| compound | symmetry | case | functional | remark | result |
|---|---|---|---|---|---|
| wurtzite AlN | P63mc | Hf on Al's site next to Zr on Al's site, charge +1, spin 1/2, about C1 symmetry, nucleus: Hf with 4 N at 2.03 to 2.08 Å, part of the defect, 3.05 Å from the atom with the most spin | PBEsol on HSE06 geometries | hardly checked against measurements for such a metal; the isotropic part lacks core polarization | ¹⁷⁷Hf isotropic hyperfine parameter a_iso 34.2 MHz; ¹⁷⁷Hf anisotropic hyperfine parameter b (A∥ = a + 2b) 22.3 MHz |
| ordered Mg0.75Cd0.25Te | P-43m, cubic | Pt_Mg center, an ordered alloy, with the pure elements as reservoirs | r2SCAN+rVV10 with HSE06 band edges | not checked against measurements | defect formation enthalpy with the Fermi energy at midgap 3.50 eV; most stable charge state with the Fermi level at midgap 0.00 e |
| C on O's site near the interface of amorphous HfO2 on amorphous In3GaZn2O8 | - | 6.4 Å into the amorphous In3GaZn2O8 from interface 2 | TASK | one site in one model; the glass itself may hold the carrier; includes a wider rearrangement of the stack; the same calculation in HSE06 missed its lab check | ε(+6/+4) − E_VBM, a-In3GaZn2O8 1.34 eV |
| protolytic elimination of CH4 from SiCl(CH3)2(OCH3) + CH3OH to form SiCl(CH3)(OCH3)2 in the gas phase | - | - | ωB97M-V//ωB97X-D3(BJ) | - | 298 K reaction enthalpy -114.1 kJ/mol; reaction Gibbs free energy (T = 100 °C, p = 1 bar) -103.7 kJ/mol; reaction Gibbs free energy (T = 200 °C, p = 1 bar) -100.3 kJ/mol; reaction Gibbs free energy (T = 300 °C, p = 1 bar) -96.7 kJ/mol; reaction Gibbs free energy (T = 400 °C, p = 1 bar) -92.9 kJ/mol |
| InP | - | (Se_P + H_i) complex, in its lowest form at each charge | HSE06 hybrid DFT | the pair may not be bound | lowest principal elastic dipole moment at charge +2 and EF = Ev (positive sign: defect expands the lattice) 9.0 eV; intermediate principal component of the defect elastic dipole in charge state +2, Fermi energy at the valence-band maximum, positive for a defect that expands the host 9.8 eV; largest elastic dipole eigenvalue at charge +2, Fermi energy at the valence-band maximum (positive if the lattice expands) 12.4 eV |
| initially bare amorphous InGaZnO4, then modified (O replaced by 2 F: 7.7 per nm²) | - | recoil ejection of InF from the surface, kick along the outward normal to the group InF as a whole with ligands that it shared with its neighbours, which has 2 In-O, 3 In-F and 1 F-Zn bonds to the surface and whose In lies 1.78 Å below the highest atom, 1.16 nm² cell at 0 K, one trajectory after a recoil of 9.486 eV | r2SCAN molecular dynamics | may be off, as the trajectory didn't conserve energy well; a learned potential made the glass | outgoing polar angle θ_out of InF3 at the point of escape 24 degrees; lateral KE of the ejected InF3 as it comes clear 0.10 eV; rotational and vibrational kinetic energy of InF3 on leaving the surface 0.74 eV; slab kinetic energy as InF3 clears the surface 1.33 eV; maximum atomic displacement in the slab as the InF3 clears the surface 0.84 Å |
| interstitial F in non-crystalline In-Zn oxide of metal ratio In:Zn = 2:1 | - | charge -1, as a fluoride ion, with F bonded to Zn at 2.16 Å, In at 2.25 Å, In at 2.35 Å | r2SCAN meta-GGA | a learned potential made the glass | ω_max of the defect (harmonic, host fixed) 306 cm⁻¹; net Bader charge of that fluorine atom -0.80 e |
| bare Ir(111) | - | band of the bend of CH bonded to two C and Co (mixed with the C-C stretch of CH bonded to two C and Co; the highest in wavenumber of 6 such; 2 modes per cell) at the reacting site after the step CoCp(CO)2 → Co(C5H5)(CO)* + CO*, 1.0 nm² cell | DFT (PBEsol) | not checked against measurements; the product may have lower forms | absolute IR intensity A per cell (E-field perpendicular to the surface) 0.5 km/mol |
| single C adatom on bare CoSi2(111), ending in a Si-Co-Si trilayer | - | - | r2SCAN+rVV10 | - | shortest interatomic distance to Co at the top of the lowest hopping barrier 1.84 Å; zTS − z_top(clean) for the lowest-barrier hop 0.30 Å; QTAIM (Bader) charge at the saddle point of the lowest-barrier hop -1.82 e; abs(ms) of the adatom from Hirshfeld partitioning, saddle point of the lowest-barrier hop 0.00 μ_B |
| Ag substituting for one Ru atom in the first layer of the Ru(10-11) surface | - | - | rev-vdW-DF2 | this method missed its lab check on pure metals | formation energy of substitutional Ag on the Ru site (referenced to the elemental solids) -0.05 eV; impurity segregation energy, E(this site) − E(same site type 4.4 Å deep) -1.82 eV |
| bare monoclinic HfO2(001) | - | surface Hf atom (bonded to 6 O; 0.9 Å below the adsorbate-free surface's top heavy atom) beside reacted SiHMe3 (split into C3H9Si (on Hf and O) and H (on Hf)), coverage 0.95 per nm² | r2SCAN+rVV10 | the surface is metastable, as it has a lower form; other products may be lower | smallest bond length d(Hf–O) 2.04 Å; largest bonded Hf–O distance 2.28 Å |
| H3O⁺-assisted hydrolysis of TaO(OH)2–OTaO(OH)2 (a cluster mimicking Ta2O5) at the Ta–O bond in water | - | 2 further explicit waters, etchant at 1 mol/L, hydrolysis | ωB97M-V/SMD//B3LYP-D4 | this method missed its lab check; the change with temperature is unreliable; rough, as its top isn't a saddle; the metal has fewer neighbors than in many solids, so may react far more easily than its film; the metal may hold too few waters; ωB97M-V's barriers on metals are below measured ones; forms with a further bridge, which can be much lower, were left out | activation free energy at 80 °C (largest rise from the reactants or any earlier minimum) 56.0 kJ/mol; log₁₀(k_TST/s⁻¹) per bond (80 °C, [etchant] = 1 M) 4.6; activation free energy at 160 °C (largest rise from the reactants or any earlier minimum) 56.4 kJ/mol; log₁₀(k_TST/s⁻¹) per bond (160 °C, [etchant] = 1 M) 6.2 |
| amorphous Ga-Zn mixed oxide with a molar Ga-to-Zn ratio of 1:5 | - | O atom (of a hydroxyl; neighbours Zn at 1.98 Å (which has 4 O), Zn at 2.02 Å (4 O), Zn at 2.03 Å (4 O); H at 1.008 Å; 1.01 Å from the defect) at interstitial H (charge +1; as a hydroxyl; nearest metals Zn at 2.4 Å, Zn at 2.5 Å, Zn at 2.5 Å, Zn at 2.6 Å and Zn at 2.6 Å) | r2SCAN meta-GGA | such values missed their lab check; a learned potential made the glass | C_Q (e²qQ/h) of ¹⁷O -4.04 MHz; EFG asymmetry parameter η 0.76 |
| Y solute at the Σ11 (332)/[1-10] symmetrical tilt grain boundary of bcc Mo | - | substituting for Mo 3.8 Å from the boundary plane, one solute atom per 0.93 nm² | r2SCAN meta-GGA | this method missed its lab check | segregation energy relative to a substitutional site in bulk Mo (negative = favorable segregation) -0.33 eV |
| the gas-phase dissociative ionization e⁻ + MgCp2(NH3) → MgCp2 + NH3⁺ + 2 e⁻ | - | - | PBE0-D3(BJ)//ωB97X-D3(BJ) | not checked against measurements | thermodynamic threshold energy at 0 K 10.37 eV |
| Zn2SnO4 (P4122) with W on 25% of the Sn sites (3.1×10²¹ cm⁻³) | - | periodic array of neutral dopants, at the undoped r2SCAN lattice | r2SCAN meta-GGA | not checked against measurements; dopant states pin the Fermi level, so the carrier count is an estimate | spin-orbit correction to the Fermi energy measured from the conduction band minimum of the undoped host with rigid bands at the same electron density 0.000 eV |